Ta2PdNiSi4 in Pm by SCAN+rVV10 => V/N 14.3 A^3/atom
monoclinic Ta3NbN5 in Cm, #8 by r²SCAN => E_f -1.29 eV/atom
MgCoPt2B in P4/mmm by PBEsol => E_f -0.39 eV/atom
orthorhombic Hf3VCo2Ge3 in Amm2, #38 by SevenNet-0 (machine-learned potential) => lowest ω_opt(Γ) (< 0 if imaginary) 79.35 1/cm
cubic Ni2CoSn in F-43m, #216 by HSE06 (remark: doubtful: it includes the strain energy of another functional's geometry) => E_f -0.15 eV/atom
tetragonal Cu2ZnGaTe4 in I-4, #82, +1% strain along the [100] axis, no transverse cell relaxation by HSE06 => density of states within about 0.2 eV of the Fermi energy 0.414 states/eV per atom, elastic strain energy 0.637 meV per atom, tension-positive uniaxial stress 0.763 GPa
monoclinic Zr2SnSSe5 in Cm, #8 by r²SCANh => computed bandgap energy 0.69 eV
orthorhombic Mg3LaPr2Ag3 in Amm2, #38 by SevenNet-l3i5 (machine-learned potential) => V/N 26.1 A^3/atom
Ti3Nb3C4 in P3m1, on the lattice of Ti3Cr3C4 by HSE06 => computed bandgap energy 0.00 eV
CH2As4 in P1 by LDA => computed bandgap energy 0.83 eV
tetragonal Fe5Co2Ni in P4_2/mmc, #131 by SevenNet-0 (machine-learned potential) => V/N 11.5 A^3/atom
CsCl-type CoSi in Pm-3m, #221, -4.5% biaxial strain parallel to (001) by r²SCAN+SOC => density of states within about 0.2 eV of the Fermi energy 0.383 states/eV per atom, largest atomic spin magnetic moment 0.647 μB, maximum absolute site-resolved orbital moment m_orb 0.013 μB